Simulation summary

Within r²SCAN+rVV10, amorphous Ge44As26Se20Te10 (remark: a learned potential made the glass) is found to have a mass density ρm of 5.013 g/cm³, an E of 35.680 GPa, a mean coordination number (MCN) of 3.177, an average distance between bonded atoms of 2.507 Å and a ΔEf of 0.026 eV per atom. Within r²SCAN+rVV10, a-Si0.79Al0.12Zr0.09OxNy (N/(N+O) = 0.66) (remark: a learned potential made the glass) is found to have a harmonic phonon specific heat at 100 K of 0.180 J/g·K, a harmonic phonon specific heat at 150 K of 0.321 J/g·K, a harmonic phonon specific heat at 200 K of 0.449 J/g·K, a harmonic phonon specific heat at 250 K of 0.558 J/g·K, a harmonic phonon specific heat at 300 K of 0.650 J/g·K and a harmonic phonon specific heat at 400 K of 0.787 J/g·K.